DFT results

bare W(110) surface, reaction HfCp2Cl2 → Hf(C5H5)2Cl* + Cl* (HfCp2Cl2 = dichlorobis(cyclopentadienyl)hafnium) at a full inhibitor layer of (dimethylamino)trimethylsilane (bound by SiMe3(NMe2) → SiC5H14N* + ½ H2; 2.0 per nm²), less one molecule per cell,, 1.48 nm² cell, gas at 10 Pa | transition-state theory on optB88-vdW//r2SCAN+rVV10 (remark: not checked against measurements; the product can fall back, so it assumes a further step that takes 1 s; with estimated vibrations) | log10 of the net turnover frequency in s⁻¹ at 150 °C, neglecting competing reactions 4.1 | log10 of the net turnover frequency in s⁻¹ at 250 °C, neglecting competing reactions 2.2 | log10 of the net turnover frequency in s⁻¹ at 350 °C, neglecting competing reactions -0.5
zircon-type hafnium(IV) silicate, substitutional zinc on the hafnium site (Zn_{Hf}), in its lowest form at each charge | DFT-r2SCAN (remark: not checked against measurements) | ΔV_rel (q = -2, EF = EV) 2.3 Å³ | relaxation volume for q = -2, EF at the CBM -5.7 Å³ | slope of defect formation energy vs. (001) biaxial tensile strain, charge state -2, Fermi level at VBM 26 meV/% | slope of defect formation energy vs. tensile strain, uniaxial stress along [100], charge -2, Fermi level at the valence band edge 12 meV/%
an O vacancy near the interface of HfO2/SiO2 on Si(001), 1.6 Å into the amorphous HfO2 from interface 2, the first interface of SiO2 with HfO2, at a site bonded to 3 Hf | DFT-r2SCAN (remark: one site in one model; one charge is only metastable; the glass itself may hold the carrier; the defect moves or rebonds away from this site; a lower structure may be missing; the same calculation in HSE06 missed its lab check) | thermodynamic transition level ε(+2/+1) relative to the Si valence band maximum 1.27 eV | thermodynamic transition level ε(+2/0) relative to the Si valence band maximum 1.17 eV
amorphous Si3N4 with surface densities of 4.3 NH2 and 4.3 NH per nm², reaction N-H* + Ru(tmm)(CO)3 → N-Ru(CO)3(tmm·H)* (Ru(tmm)(CO)3 = tricarbonyl(trimethylenemethane)ruthenium) at a full inhibitor layer of dichlorodimethylsilane (bound by SiMe2Cl2 + H* → SiC2H6Cl* + HCl; 2.6 per nm²), 1.16 nm² cell, gas at 10 Pa | transition-state theory on ωB97M-V//r2SCAN+rVV10 (remark: not checked against measurements; from a constrained structure, not a true saddle; its edge-sharing tetrahedra may be unusually reactive; one patch of a glass that a learned potential made; the product can fall back, so it assumes a further step that takes 1 s; the slab has a lower form; with estimated vibrations) | log10 of the net turnover frequency in s⁻¹ at 150 °C, neglecting competing reactions -36.3 | log10 of the net turnover frequency in s⁻¹ at 250 °C, neglecting competing reactions -31.9 | log10 of the net turnover frequency in s⁻¹ at 350 °C, neglecting competing reactions -29.0
F-loss channel forming ZrCl3⁻ in DEA to gaseous ZrFCl3 | CCSD(T)//ωB97X-D3(BJ) (remark: not checked against measurements; a ground state's spin is unsure) | thermodynamic threshold (T = 0 K) 5.07 eV
SiF2 on (131)-oriented C54 TiSi2 with a mixed Si/Ti terminating layer (crystal axes chosen so that a < b < c) | RPBE//rev-vdW-DF2 (remark: the same calculation in rev-vdW-DF2 missed its lab check on binding energies) | ΔG_ads (harmonic approximation, 200 °C, 10 Pa) -0.66 eV | ΔG_ads (harmonic approximation, 300 °C, 10 Pa) -0.40 eV | ΔG_ads (harmonic approximation, 400 °C, 10 Pa) -0.14 eV
c-boron nitride, nitrogen self-interstitial (N_{i}), charge -1, atom: B with 4 N at 1.39 to 1.63 Å, 1.4 Å from the defect | DFT-r2SCAN | ground-state q_Bader(B) 2.21 e | Bader charge difference Δq of B (defective minus pristine crystal) 0.02 e
formation of the TaF3Cl⁺/F⁻ ion pair in electron collisions with free TaF4Cl molecules | r2SCAN-D4//ωB97X-D3(BJ) (remark: not checked against measurements) | thermodynamic threshold (T = 0 K) 10.11 eV
reaction Mo(N(CH3)2)2N* + H* → Mo(N(CH3)2)N* + HN(CH3)2* on Mo/N-terminated β-Mo2N(001) | r2SCAN+rVV10//rev-vdW-DF2 (remark: this method puts whole depositions too far uphill) | reaction energy E_rxn, non-interacting separate adsorbates 0.75 eV
one W atom on a free-standing 1H-MoSe2 sheet with a MoSe3 vacancy complex cut from the top side, three Se neighbours of the missing Mo being absent, where it lands from below | r2SCAN+rVV10 | Bader charge of W 0.70 e | μ_W (Hirshfeld) 0.00 μ_B | total magnetic moment 0 μ_B | minimum W–Se separation 2.45 angstrom | minimum W–Mo separation 3.00 angstrom
gas-phase reaction [Sn(NH2)2]2 → 2 Sn(NH2)2 | CCSD(T)//PBE0-D3(BJ) (remark: not checked against measurements) | enthalpy of dissociation at 298 K 142.5 kJ mol⁻¹
gas-phase reaction Sn(OEt)4 + H2O → Sn(OH)(OEt)3 + EtOH | transition-state theory on PBE0-D3(BJ) (remark: not checked against measurements; the saddle lies below the separated products; the reactants first form a complex; the barrier from the reactants' complex may be much higher) | log10 of the pseudo-first-order rate constant in s⁻¹ at 100 Pa of co-reactant and 200 °C 3.3 | log10 of the pseudo-first-order rate constant in s⁻¹ at 100 Pa of co-reactant and 300 °C 3.0 | log10 of the pseudo-first-order rate constant in s⁻¹ at 100 Pa of co-reactant and 400 °C 2.9